{"formula": "Ta5NbN3", "sg": "R3, No. 146", "case": "neutral nitrogen vacancy defect, 36-atom simulation cell", "xc": "r²SCAN", "density of states within about 0.4 eV of the Fermi level [states/eV per atom]": 0.438}
{"formula": "purple plague (AuAl2)", "sg": "Fm-3m", "xc": "rVV10", "remark": "doubtful", "density of states within about 0.4 eV of the Fermi level [states/eV per atom]": 0.342}
{"formula": "La2YLuO6", "sg": "R3, No. 146", "case": "neutral oxygen self-interstitial, vs. pure elements, 30 atoms/cell", "xc": "MACE-MPA-0 (machine-learned potential)", "formation energy [eV]": 0.08}
{"formula": "NiAu", "sg": "P4/nmm, No. 129", "xc": "GGA-PBEsol", "lattice constant a [Å]": 2.817, "lattice constant c [Å]": 6.903, "density [g/cm³]": 15.49, "mean distance to the nearest neighbour [Å]": 2.509, "shortest distance between two atoms [Å]": 2.375}
{"formula": "orthorhombic SrCuO2", "case": "cadmium substitutional on copper, on 1 of 8 sublattice sites", "xc": "r²SCAN", "lattice constant a [Å]": 3.566, "lattice constant b [Å]": 16.31, "lattice constant c [Å]": 3.976, "mean distance from the doped site to its 4 nearest neighbours [Å]": 2.182, "change in volume per atom [%]": 1.312}
{"formula": "Mg2TaN3", "sg": "C2/c", "xc": "SevenNet-0 (machine-learned potential)", "bulk modulus [GPa]": 142}
{"formula": "CaPd4Al6", "sg": "P-6m2, No. 187", "case": "nickel substitutional on palladium (9-fold site), on 1 of 12 sublattice sites", "xc": "SevenNet-l3i5 (machine-learned potential)", "substitution energy [eV]": 0.22}
{"formula": "Pd2Au2Zn", "sg": "Fmmm, No. 69", "xc": "GGA-PBEsol", "density of states within about 0.4 eV of the Fermi level [states/eV per atom]": 0.288}
{"formula": "(110)-oriented Ta2AuAl surface", "sg": "P4mm, No. 99", "case": "slab thickness = 8.0 Å", "xc": "r²SCAN", "mean distance to the nearest neighbour [Å]": 2.731, "distance between the film's outermost nuclei [Å]": 6.281, "shortest distance between two atoms [Å]": 2.676}
{"formula": "(100)-oriented ScCuSSe surface", "sg": "C2/m, No. 12", "case": "slab thickness = 18.6 Å", "xc": "r2SCAN+D3(BJ)", "electron affinity [eV]": 3.97}
{"formula": "SrPdTe", "sg": "I41md, No. 109", "xc": "r2SCAN+rVV10", "remark": "doubtful: the gap is so narrow that the bands may be inverted", "electron effective mass [electron masses]": 0.82}
{"formula": "Hf2MoRu", "sg": "P4/mmm, No. 123", "case": "neutral ruthenium on the hafnium site, vs. pure elements, 32 atoms/cell", "xc": "r²SCAN", "formation energy [eV]": 1.02}
{"formula": "WV2IrO8", "sg": "Imm2", "case": "neutral O vacancy (site 2 of 4), 36-atom cell", "xc": "PBEsol+DMFT", "largest lasting moment of a d shell in the paramagnet [μB]": 1.975, "largest instantaneous moment of a d shell [μB]": 2.289}
{"formula": "VMo2", "sg": "I4/mmm, No. 139", "case": "neutral molybdenum vacancy defect, in the molybdenum-rich limit, using a cell of 27 atoms", "xc": "LDA", "remark": "doubtful: it includes the strain energy of another functional's geometry", "formation energy [eV]": 4.53}
{"formula": "HfTa5N6", "sg": "P-3m1, No. 164", "case": "neutral hafnium vacancy defect, vs. pure elements, 48 atoms/cell", "xc": "r2SCAN+D3(BJ)-ATM", "formation energy [eV]": 2.16}
{"formula": "Ni7Ge2Si", "sg": "I4/mmm, No. 139", "xc": "r²SCAN", "volume [Å³ per atom]": 12.0}